Calculated properties

| Formula | System | Theory | Remark | log10 of the high-pressure-limit rate constant (cm³ molecule⁻¹ s⁻¹) at 100 °C | log10 of the high-pressure-limit rate constant (cm³ molecule⁻¹ s⁻¹) at 200 °C | log10 of the high-pressure-limit rate constant (cm³ molecule⁻¹ s⁻¹) at 300 °C | log10 of the high-pressure-limit rate constant (cm³ molecule⁻¹ s⁻¹) at 400 °C |
|---|---|---|---|---|---|---|---|
| gas-phase reaction Ru(dmpd)2 + Si(OH)4 → Ru(OSi(OH)3)(dmpd) + Hdmpd | second reactant: a molecular model of a silanol, in a model with no Si-H; surface modeled: silica; Hdmpd: 2,4-dimethyl-1,3-pentadiene, dmpd: 2,4-dimethylpentadienyl | transition-state theory with Eckart tunneling on PBE0-D3(BJ)//ωB97X-D3(BJ) | not checked against measurements; part of the path wasn't followed, so the barrier may be higher | -23.6 | -21.2 | -20.2 | -19.5 |
| gas-phase protolysis RuCp2 + N2H4 → Ru(NH2NH)Cp + CpH | - | transition-state theory with Eckart tunneling on PW6B95-D3(BJ)//ωB97X-D3(BJ) | the same calculation in ωB97M-V missed its lab check on rates; part of the path wasn't followed, so the barrier may be higher | -42.2 | -36.2 | -32.2 | -29.4 |